Calculated properties

Formula & Symmetry & System & Functional & Remark & Result \\
\hline
Ni-for-Ti substitution at the (011) twin boundary of C54-TiSi2 & - & 3.53 solute atoms per nm², with a the shortest axis and c the longest & LAK + Landauer transport & the same calculation in r2SCAN missed its lab check on pure metals' clean boundaries; may not be converged & change in specific resistance relative to the clean grain boundary 1.43 fΩ m²; specific resistance (resistance × area) 2.25 fΩ m²; average reflection probability R 58.0 %; areal Landauer conductance 0.2584 ×10¹⁵ S/m² \\
anatase TiO2 & I41/amd & N on O's site, charge 0, spin 1/2, about C2v symmetry, nucleus: O with 3 Ti at 1.93 to 1.99 Å, 2.75 Å from the atom with the most spin, mean of 4 alike & PBEsol on HSE06 geometries & this charge is never the stable one & isotropic part of the ¹⁷O hyperfine tensor -8.22 MHz; electron–nuclear dipolar coupling constant T for ¹⁷O (A∥ = A_iso + 2T) -7.40 MHz; ¹⁷O quadrupolar coupling constant C_Q -0.78 MHz; spin density integrated over the atom's Voronoi cell 0.048 electrons \\
substrate-free alpha-Al2O3 film (R-3c corundum) with (01-12) orientation and 8 layers of cations & - & indexed on a 4.8 × 4.8 × 13.0 Å cell, with 2 HF taken up on each face per 24 Å² cell & r2SCAN+rVV10 & not checked against measurements & layer-averaged bond length for cation layer 1 (layer 1 outermost, both faces averaged) 1.856 angstrom; layer-averaged bond length for cation layer 2 (layer 1 outermost, both faces averaged) 1.896 angstrom; layer-averaged bond length for cation layer 3 (layer 1 outermost, both faces averaged) 1.901 angstrom; layer-averaged bond length for cation layer 4 (layer 1 outermost, both faces averaged) 1.898 angstrom \\
clean Mo(110) surface & - & H2 adsorbed on a full inhibitor layer of methanethiol (bound by MeSH → CH3S* + ½ H2; 7.8 per nm²), 1.54 nm² cell & r2SCAN+rVV10 & - & Δμ per cell on adsorption (positive for positive end outward) 0.00 e Å; ΔΦ_ads -0.01 eV; zero-point correction to the adsorption energy, ΔE_ZPE 0.02 eV; ΔS_ads (harmonic, 250 °C, 1 bar) -49 J/(mol K) \\
baddeleyite (ZrO2) & - & H–F complex (H_i–F_i), charge +1, spin 1/2, about C1 symmetry, nucleus: Zr with 7 O at 2.07 to 2.24 Å, 2.19 Å from the atom with the most spin & r2SCAN on HSE06 geometries & - & ⁹¹Zr quadrupole coupling constant C_Q -33.8 MHz; spin density integrated over the atom's Voronoi cell -0.016 electrons \\
a-InGaZnO4 cooled at a rate of 3 × 10¹² K/s & - & Zn atom (bonded to 4 O at 1.90 to 1.97 Å), defect-free, quenched sample 2 & r2SCAN & such values missed their lab check; a learned potential made the glass & ⁶⁷Zn quadrupolar coupling constant C_Q -13.7 MHz; EFG asymmetry parameter η 0.14 \\
α-quartz SiO2 & P3_221, No. 154 & vacancy–C complex (VO–CSi), charge -2, C1 symmetry, atom: the defect's C, with 2 O and 1 Si as neighbours & r2SCAN & the structure may be metastable in r2SCAN & largest principal self-force constant with all other atoms frozen 40.9 eV/Å²; on-site IFC (intermediate axis, other atoms fixed) 25.2 eV/Å²; minimum principal value of the onsite force-constant tensor Φ_ii (all other atoms clamped) 4.05 eV/Å² \\
gas-phase reaction GeEt2 → GeHEt + C2H4 & - & - & PBE0-D3(BJ) & not checked against measurements; the saddle lies below the separated products & one-step enthalpic barrier at 298 K 63.7 kJ/mol; ΔS‡ (298 K, 1 bar), one step -13 J/(mol K) \\
cubic Cu & Fm-3m, No. 225 & freestanding 0.54 nm (100) film, 3 atomic layers, 300 K, current along [011] & r2SCAN & not checked against measurements & ballistic conductance normalised to width 8.96 G₀/nm; area-normalized ballistic conductance 1.29 ×10¹⁵ S/m²; area-normalized ballistic conductance relative to bulk 1.10; conductivity normalised by its bulk value at the same constant τ 1.05 \\
(010)-oriented freestanding β-Ga2O3 (C2/m) film 10 cation layers thick & - & indexed on a 12.2 × 3.0 × 5.8 Å cell, with 2 NH3 taken up on each face per 69 Å² cell & r2SCAN+rVV10 & not checked against measurements & layer-averaged bond length for cation layer 1 (layer 1 outermost, both faces averaged) 1.878 angstrom; layer-averaged bond length for cation layer 2 (layer 1 outermost, both faces averaged) 1.927 angstrom; layer-averaged bond length for cation layer 3 (layer 1 outermost, both faces averaged) 1.919 angstrom; layer-averaged bond length for cation layer 4 (layer 1 outermost, both faces averaged) 1.930 angstrom; layer-averaged bond length for cation layer 5 (layer 1 outermost, both faces averaged) 1.928 angstrom \\
a-SiCN:H (39 at.% H, Si36N22C28H54) & - & reaction Si-CH3 + CH3OH → Si-OCH3 + CH4 of one molecule with one Si-CH3 bond, at one 1.86 Å bond picked as typical, with the attacked Si bonded to 3 N and 1 C, and the leaving C to 3 H and 1 Si at angles of 109°, 112° and 113° to the bond & rev-vdW-DF2 on r2SCAN+rVV10 geometries & the same calculation in r2SCAN+rVV10 missed its lab check on reaction energies; the glass is a bond-switching model & E(reacted glass) + E(gas-phase by-product) − E(pristine glass) − E(gas-phase reactant) -1.28 eV \\
the gas-phase dissociative electron attachment e⁻ + Ni(iPr-amd) → Ni + iPr-amd⁻ & - & iPr-amd: N,N'-diisopropylacetamidinato & ωB97M-V//ωB97X-D3(BJ) & not checked against measurements & thermochemical reaction threshold ΔE(0 K) 1.41 eV \\
otherwise H-covered germanium(001)-2×1, strained by −1.5% in-plane & - & reaction Cl* + H* → HCl(g) (recombinative desorption) at the two atoms of one dimer (Ge-Cl and Ge-H), 2.48 nm² cell & HSE06-D3(BJ)//r2SCAN+rVV10 with a ωB97M-V cluster correction & r2SCAN+rVV10 missed its lab check on barriers & barrier height 1.93 eV; reverse barrier height with respect to the products in their adsorbed state 0.08 eV; overall activation energy, largest rise from any state to a later one, with desorption included 2.15 eV \\
hydrogenated amorphous silicon nitride (SiN:H) with 20% H (modelled as Si44N62H26) & - & one triplet O2 molecule, at one cell's lowest site, centred 2.55 Å from the nearest atom of the undisturbed glass, closest contact O to H 2.61 Å, at rest & r2SCAN+rVV10 & the glass is a bond-switching model; the search can miss sites where the gas takes an electron or reacts & QTAIM charge of the molecule -0.03 e; molecular spin population as a fraction of that of the isolated molecule 0.99; bond length r of the molecule 1.226 angstrom; maximum atomic displacement of the glass 0.06 angstrom; strain energy of the glass network 0.00 eV \\
a-Ga-Zn-O (cation ratio Ga:Zn = 1:2) & - & random atom, defect-free & r2SCAN ΔSCF & not checked against measurements; a learned potential made the glass & O 1s binding energy minus its mean over O atoms in the defect-free film, highest of 16 sites 0.54 eV; 1σ scatter in ΔE_B(O 1s) over 16 sites 0.37 eV; mean O 1s binding-energy shift of the 3 sites coordinated by 2 Ga and 2 Zn, referenced to the mean for O in the defect-free film 0.22 eV; mean O 1s binding-energy shift of the 4 sites coordinated by 1 Ga and 2 Zn, referenced to the mean for O in the defect-free film -0.46 eV; mean O 1s binding-energy shift of the 5 sites coordinated by 1 Ga and 3 Zn, referenced to the mean for O in the defect-free film 0.32 eV; Zn 2p XPS binding-energy shift from the element's mean in the defect-free film (4-site average) 0.12 eV \\
gas-phase TiH2F fragmenting into TiHF and atomic hydrogen & - & - & CCSD(T)//ωB97X-D3(BJ) & not checked against measurements & dissociation energy at 0 K 2.79 eV \\
selenium–niobium neutral-atom pair in isolation & - & lowest electronic state found, classical scattering by the repulsive part of the potential, by centre-of-mass energy & scalar-relativistic CCSD(T) & not checked against measurements; less sure, as one determinant describes the pair poorly & diffusion cross-section Q⁽¹⁾ at E = 100 eV 4.63 Å²; diffusion cross-section Q⁽¹⁾ at E = 300 eV 2.87 Å²; diffusion cross-section Q⁽¹⁾ at E = 1000 eV 1.51 Å²; diffusion cross-section Q⁽¹⁾ at E = 3000 eV 0.810 Å² \\
yttrium–tellurium neutral-atom pair in isolation & - & lowest electronic state found, relative to the separate atoms & scalar-relativistic PBE0 & not checked against measurements & potential energy of interaction with the atoms 0.35 Å apart 8060.1 eV; potential energy of interaction with the atoms 0.4 Å apart 5536.6 eV; potential energy of interaction with the atoms 0.45 Å apart 3947.0 eV; potential energy of interaction with the atoms 0.5 Å apart 2921.1 eV; potential energy of interaction with the atoms 0.6 Å apart 1697.2 eV; potential energy of interaction with the atoms 0.7 Å apart 1008.6 eV \\
the gas-phase dissociation BH2Br⁻ → BH2 + Br⁻ & - & - & ωB97M-V//ωB97X-D3(BJ) & not checked against measurements & E_diss at 0 K 1.52 eV \\
dissociation of adsorbed CH3CHC into adsorbed CH2CHC and H on Rh(211) & - & - & optB88-vdW//rev-vdW-DF2 & not checked against measurements & reaction energy with each species adsorbed separately -0.30 eV \\
wurtzite ZnO alloyed with Li and Al at 16.7% and 16.7% of the cation sites, respectively & - & stress-free, one quasi-random Zn32Li8Al8O48 cell & r2SCAN+rVV10 & - & calculated density 4.857 g/cm³; effective polar phonon frequency perpendicular to c 406 1/cm; effective polar phonon frequency along the c axis 392 1/cm \\
bare tetragonal W2N(001), of the β-Mo2N type & - & reaction SiMe3(NMe2) → SiMe3* + NMe2* (SiMe3(NMe2) = (dimethylamino)trimethylsilane), 1.46 nm² cell & rev-vdW-DF2//r2SCAN+rVV10 & not checked against measurements; its electronic state is in doubt; the slab has a lower form & reaction energy with the products still adsorbed, referenced to the separated reactants -1.51 eV \\
amorphous indium gallium zinc oxide with an atomic ratio of In:Ga:Zn = 1:3:6 & - & O atom (bonded to 2 In and 2 Zn; 3.18 Å from the defect) at interstitial H (charge -1; as a hydroxyl; nearest metals Zn at 2.4 Å, Zn at 2.4 Å, Zn at 2.6 Å, Zn at 2.7 Å and In at 2.7 Å) & r2SCAN & such values missed their lab check; a learned potential made the glass; it may ionize in a larger cell; metals trap two of the electrons, and in HSE06 such forms are almost never as stable as charge +1 & nuclear quadrupole coupling constant C_Q of ¹⁷O 1.19 MHz; EFG asymmetry parameter η 0.44 \\
H adsorbed on clean NiAl(110), coverage 13.0 nm⁻² & - & 0.92 nm² cell & r2SCAN+rVV10 & - & mean Bader charge (added H bonded to 1 Al and 1 Ni) -0.55 e; mean H-Ni bond length (added H bonded to 1 Al and 1 Ni) 1.573 Å; mean H-Al bond length (added H bonded to 1 Al and 1 Ni) 1.784 Å \\
cubic W & Im-3m, No. 229 & isolated [111] wire in vacuum, 0.61 nm in diameter,, 5 atoms per repeat & PBEsol on rescaled r2SCAN geometries & - & g(E_F), electronic density of states per atom at the Fermi level 0.990 states/(eV atom) \\
electron-impact dissociative attachment of SnBrI2 gas forming SnI2 and Br⁻ & - & - & CCSD(T)//ωB97X-D3(BJ) & not checked against measurements & thermochemical reaction threshold ΔE(0 K) -1.72 eV \\
loss of one H atom from adsorbed AlHI to the Al/Rh-terminated RhAl(110) surface, leaving AlI* and H* & - & - & r2SCAN+rVV10//rev-vdW-DF2 & the same calculation in rev-vdW-DF2 missed its lab check; a bond is so stretched that an adsorbate may be little more than its pieces & E_a from the adsorbed reactant 0.02 eV \\
the (312) twin boundary in C11b MoSi2 & - & - & r2SCAN & not checked against measurements & grain boundary formation energy 2.156 J m-2; boundary excess volume V_xs per unit area 0.32 angstrom \\
bare TiN(100) slab & - & reaction [C6H4N3]* + Ru(tmm)(CO)3 → [C6H4N3]Ru(tmm)(CO)2* + CO (Ru(tmm)(CO)3 = tricarbonyl(trimethylenemethane)ruthenium) at a full inhibitor layer of benzotriazole (bound by benzotriazole → C6H4N3* + ½ H2; 5.0 per nm²), 1.78 nm² cell, gas at 10 Pa & transition-state theory on r2SCAN+rVV10 & not checked against measurements; from a constrained structure, not a true saddle; other bonds change too; the final products' energy is unknown; with estimated vibrations & log10(r_net / s⁻¹) per site at 150 °C, competing reactions neglected -70.6; log10(r_net / s⁻¹) per site at 250 °C, competing reactions neglected -57.6; log10(r_net / s⁻¹) per site at 350 °C, competing reactions neglected -48.7 \\
beta-Si3N4 & - & O replacing N (ON), 2c (on the threefold axis) N site, charge -1, no free-carrier scattering, 1e20 defects/cm³ & PBEsol (partly with r2SCAN force constants) + T-matrix and Boltzmann transport & the same calculation in r2SCAN missed its lab check on dopants that give free carriers; the defect's scattering is probably a little low; this method makes the pure crystal's conductivity far too high & mean phonon-defect scattering rate τ⁻¹ at 2 THz from the force-constant perturbation V_K alone 0.63 ns⁻¹; mean phonon-defect scattering rate τ⁻¹ at 3 THz from the force-constant perturbation V_K alone 6.7 ns⁻¹; mean phonon-defect scattering rate τ⁻¹ at 4 THz from the force-constant perturbation V_K alone 8.9 ns⁻¹; mean phonon-defect scattering rate τ⁻¹ at 6 THz from the force-constant perturbation V_K alone 140 ns⁻¹; mean phonon-defect scattering rate τ⁻¹ at 8 THz from the force-constant perturbation V_K alone 130 ns⁻¹; mean phonon-defect scattering rate τ⁻¹ at 12 THz from the force-constant perturbation V_K alone 130 ns⁻¹ \\
La3ZrSb5 & P63/mcm & r2SCAN structure & PBEsol & without dispersion, so weakly bound layers or chains may lie too far apart & Sharvin conductance per unit area through the (0001) plane 0.307 ×10¹⁵ S/m²; Sharvin conductance per unit area through the (10-10) plane 0.139 ×10¹⁵ S/m²; Sharvin conductance per unit area through the (11-20) plane 0.141 ×10¹⁵ S/m²; Sharvin conductance per unit area through the (10-11) plane 0.271 ×10¹⁵ S/m² \\
monoclinic (P21/c) Hf0.5Zr0.5O2 with La on 6.25% of the cation sites and compensating vacancies on 1.56% of the O sites & - & clamped to the polar phase's (001) plane at +3% biaxial strain, in its own lowest orientation, one quasi-random Hf15Zr15La2O63 cell & r2SCAN+rVV10 & - & unit-cell angle β 99.1 deg; unit-cell volume per cation site 35.89 Å^3; (σ_xx + σ_yy)/2 with z along the plane normal, tensile positive 3.3 GPa \\